formula  symmetry  theory  remark  mean electron effective mass [m_e]
Al3P2As  Imm2, no. 44  optB88-vdW  doubtful  0.33
AuBa2O2Cl  R-3m, no. 166  r2SCAN  -  0.69
CsLuO2  P63/mmc  TASK  -  0.44
Al2InY4N7  R3m, no. 160  r2SCAN  -  0.43
Al2GaBAs4  R3m, no. 160  r2SCAN  -  0.12
BiCdSbTe  R3m, no. 160  HSE06  -  0.21
lithium indium oxide  R3m, no. 160  mBJ  -  0.47
RbCdAsBr3Cl3  P1  rev-vdW-DF2  -  1.15
Ge5SSe3Te  R3m  HSE06  -  0.24
ordered Ga0.5Al0.5Sb  Pmm2, no. 25  AM05  -  0.05
HfSi2GeO8  Cmmm, no. 65  LDA  -  0.54
ordered CoPSe0.75S0.25  R3, no. 146  LDA+U  -  2.40
Al3CuP2Se2  P-4m2, no. 115  TASK  -  0.41
WLuN3  P2_1/m, no. 11  HSE06  -  0.45
SnLa2BaO6  R3, no. 146  LDA  -  0.52
ordered GaTe0.5S0.5  R3m, no. 160  r²SCAN+D3(BJ)  -  0.20
Rb2AcYTeS3  Pm  TM  doubtful  0.54
VKBr6  C2/m, no. 12  vdW-DF-cx  doubtful: the gap is so narrow that the bands may be inverted  2.02
ZrNa2RbKS3Se  Cm, no. 8  vdW-DF3-opt1  -  0.60
ordered In0.5Ga0.5S0.5Te0.5  P-3m1, no. 164  r²SCAN+D3(BJ)  doubtful: the gap is so narrow that the bands may be inverted  0.13
Na2KP  Fm-3m, no. 225  WC  -  0.12
AcCsSe2  P6_3/mmc, no. 194  r2SCAN  -  0.56
PbInNaO4  I-4, no. 82  r2SCAN  -  0.41
SrPbBa2O4  P4/mmm, no. 123  HSE06  -  0.37
ScSb3S6  R-3, no. 148  LDA  -  0.59
Ca2SeH2  I4/mmm, no. 139  BEEF-vdW  doubtful  0.51
ordered Cs0.25Rb0.25Li0.5I  Imm2, no. 44  PBEsol  -  0.33
ordered Mg0.2Hg0.2Zn0.6Se  R3m, no. 160  r²SCAN+D3(BJ)  -  0.11
ordered Si0.75Ge0.25SSe  Imm2, no. 44  rev-vdW-DF2  -  0.31
HfIn2ZnO6  R3, no. 146  r²SCAN+D3(BJ)  -  0.30
MoBaPO6  P312, no. 149  rMS-RPBEl  not the ground state  1.15
YTlGeBr6  P312  mBEEF  -  2.05